Calculated properties

Q: What does PBE+D3(BJ) give for a neutral W vacancy (site 2 of 4) in W4S3Se5 (P3m1) (36-atom cell, from the pure elements)?
A: The energy of formation is 5.25 eV.

Task: estimate the LDA result for the neutral cadmium vacancy (site 2 of 2) in a sheet of Cd2AsPSe6 (30-atom supercell, referenced to the pure elements) (remark: doubtful).
Answer: energy of formation 2.62 eV

Q: What does r²SCAN+rVV10 give for the neutral selenium vacancy (site 1 of 5) in Mg4CdSe5 (Cm) (30-atom supercell, referenced to the pure elements) (remark: doubtful: it includes the strain energy of another functional's geometry)?
A: The energy of formation is 3.93 eV.

Task: estimate the PBE+D3(BJ) result for the neutral sulfur vacancy (next to 2 Hf and 1 Zr) in Hf2ZrTiS8 (P2/m) (24-atom supercell, referenced to the pure elements).
Answer: energy of formation 3.94 eV

Task: estimate the LDA result for the neutral aluminum self-interstitial in GaAlN2 (Cm) (36-atom supercell, referenced to the pure elements) (remark: doubtful: it includes the strain energy of another functional's geometry).
Answer: energy of formation 6.91 eV

Task: estimate the r2SCAN result for a neutral titanium-on-cobalt antisite defect (6-fold site) in Ti4Co7Ge6 (Im-3m) (34-atom supercell, referenced to the pure elements) (remark: doubtful: it includes the strain energy of another functional's geometry).
Answer: energy of formation 1.38 eV

Q: What does rev-vdW-DF2 give for the neutral nitrogen vacancy (site 1 of 2) in BN (P-6m2) (B-rich limit, 48-atom supercell)?
A: The energy of formation is 5.13 eV.

Task: estimate the PBEsol result for a neutral indium-on-aluminum antisite defect (site 3 of 3) in InGa2Al3As6 (P1) (24-atom supercell, referenced to the pure elements).
Answer: energy of formation 0.61 eV

Task: estimate the PBE result for a neutral gallium-on-arsenic antisite defect (next to 3 Ga and 1 In) in InGa2As3 (P3m1) (24-atom supercell, referenced to the pure elements) (remark: doubtful).
Answer: energy of formation 1.60 eV

Q: What does PBEsol give for a neutral lattice vacancy in bcc Nb (32-atom supercell, referenced to the pure elements) (remark: doubtful)?
A: The energy of formation is 2.71 eV.
In experiments on Nb (bcc, Im-3m), the vacancy formation energy is 2.6 eV (positron annihilation).

Q: What does PET-OMAD-S (machine-learned potential) give for the neutral carbon self-interstitial in rock-salt TaC (Fm-3m) (Ta-rich limit, 32-atom supercell)?
A: The energy of formation is 6.45 eV.

Q: What does LAK give for a neutral Fe vacancy in LaFeSi (P4/nmm) (24-atom cell, from the pure elements) (remark: doubtful: it includes the strain energy of another functional's geometry)?
A: The energy of formation is 0.64 eV.

Q: What does SevenNet-l3i5 (machine-learned potential) give for a neutral Ta-on-Sb antisite in TaRuSb (F-43m) (24-atom cell, from the pure elements)?
A: The energy of formation is 1.58 eV.

Task: estimate the SevenNet-0 (machine-learned potential) result for a neutral antimony-on-tellurium antisite defect (next to 3 Ge and 3 Sb) in a sheet of GeSb2Te4 (28-atom supercell, referenced to the pure elements).
Answer: energy of formation 0.41 eV

Task: estimate the SCAN result for the neutral oxygen vacancy (site 3 of 3) in GeSi3O8 (C2/m) (36-atom supercell, referenced to the pure elements) (remark: doubtful: it includes the strain energy of another functional's geometry).
Answer: energy of formation 5.77 eV

Task: estimate the PBEsol result for a neutral carbon-on-silicon antisite defect in ZrSiC2 (R3m) (28-atom supercell, referenced to the pure elements).
Answer: energy of formation 4.98 eV